At the ωB97X-D3(BJ) level, gaseous SnCpCl3⁺ (doublet, cation of: trichloro(cyclopentadienyl)tin) shows a largest Cl-Sn-Cp angle of 115 degrees.